DFT results

r2SCAN run on Ga2Pt2ScBa [P-3m1, no. 164] finished: electronic density of states at the Fermi level N(EF) = 0.52 per eV per atom
r2SCAN run on Cu5NiGe2 [Pbam, no. 55] finished: electronic density of states at the Fermi level N(EF) = 0.37 per eV per atom